Calculated properties

short-circuited Mo(110)/wurtzite Al0.67Sc0.33N(0001)/Mo(110) capacitor, 8 cation planes thick, ordered alloy with zigzag chains of the rarer cation, bcc Mo strained to fit the film, abrupt single-domain model, with 2/3 N added for each outermost cation at its top interface, polarized toward the top interface
functional: PBEsol on r²SCAN+rVV10 geometries
remark: not checked against measurements; includes any change in the interface's reconstruction
energy relative to the stoichiometric interface (N2 reference at 0 K, uncorrected): -1.88 eV per N added

short-circuited Pt(111)/wurtzite Al0.67Sc0.33N(0001)/Pt(111) capacitor, 8 cation planes thick, ordered alloy with zigzag chains of the rarer cation, fcc Pt strained to fit the film, single domain, with 1 N added for each outermost cation at its top interface, polarized toward the top interface
functional: RPBE on r²SCAN+rVV10 geometries
remark: not checked against measurements; includes any change in the interface's reconstruction
energy relative to the stoichiometric interface (N2 reference at 0 K, uncorrected): 1.19 eV per N added